Task: estimate the DFT (r2SCAN) result for Ir3 Si5 Zr2 (Ibam).
Answer: mean Bader atomic volume of zirconium 14.2 Å3, mean Bader atomic volume of iridium 24.2 Å3 and mean Bader atomic volume of silicon 11.2 Å3

Q: What does DFT (r2SCAN) give for Al4 Ga1 Ir3 La2 (P-4m2)?
A: The formation energy from the elements is -0.82 eV/atom.

Q: What does DFT (r2SCAN) give for Lu1 O3 Y1 (C2)?
A: The number of electrons in occupied 5d states per Lu atom is 1.2, the band center ε_5d − E_VBM of occupied Lu states is -2.30 eV, the number of electrons in occupied 4f states per Lu atom is 14, the band center ε_4f − E_VBM of occupied Lu states is -1.47 eV, the number of electrons in occupied 4d states per Y atom is 1.2 and the band center ε_4d − E_VBM of occupied Y states is -2.30 eV.

Task: estimate the r2SCAN + SOC result for C13H14N2O5S (P-1).
Answer: spin-splitting energy ΔE (VB) 0.00 meV, valence-band spin-splitting coefficient α 0.00 eV Å, CB spin splitting 0.00 meV and conduction band spin splitting parameter αc 0.00 eV Å

Q: What does DFT (r2SCAN) give for Cu8 Ga2 Si1 (C2/m)?
A: The stiffness matrix element C44 is 78.5 GPa, the stiffness matrix element C55 is 28.4 GPa, the stiffness matrix element C66 is 79.4 GPa, the stiffness matrix element C15 is -22.0 GPa, the stiffness matrix element C25 is 8.3 GPa and the stiffness matrix element C35 is 18.4 GPa.

Q: What does DFT (r2SCAN) give for Bi2 Co1 Zr6 (P-62m)?
A: The calculated band gap Eg is 0.00 eV.

Task: estimate the DFT (r2SCAN) result for Cu2 Pd3 Rh1 (P4/mmm).
Answer: real part of the relative permittivity at 633 nm -14 and imaginary part of the dielectric function at 633 nm 20

Task: estimate the hybrid DFT (HSE06) result for Hg1 K1 Se2 Tl1 (Pccm).
Answer: calculated band gap Eg 2.21 eV

Q: What does DFT (r2SCAN) give for Ca3 La1 Rh8 (R3m)?
A: The mean net atomic charge of Ca from Bader analysis is 1.34 e, the mean net atomic charge of La from Bader analysis is 1.43 e and the mean net atomic charge of Rh from Bader analysis is -0.68 e.

Task: estimate the DFT (r2SCAN) result for Cu5 Ga2 Ni1 (Pbam).
Answer: ωp 6.30 eV, root mean square (RMS) electron velocity on the Fermi surface 6.92 ×10⁵ m/s, ρ·λ 9.14 ×10⁻¹⁶ Ω m², smallest intraband plasma frequency 6.07 eV, max. plasma freq. 6.46 eV and product of resistivity and electron mean free path along the most favourable axis 9.01 ×10⁻¹⁶ Ω m²

Q: What does hybrid DFT (HSE06) give for La2Pt4GaAs3 (P-4m2)?
A: The bandgap calculated with spin–orbit coupling (SOC) is 0.00 eV.

Task: estimate the DFT (r2SCAN) result for Mg6 Pd1 (Cmcm) (remark: metallic, and in good metals electrons carry most of the heat).
Answer: B/G ratio 1.89, P-wave velocity VP 5.48 km/s, transverse speed of sound 3.06 km/s, mean sound velocity vm 3.40 km/s, Debye temperature θD 369 K and minimum lattice thermal conductivity κ_min 0.86 W/m-K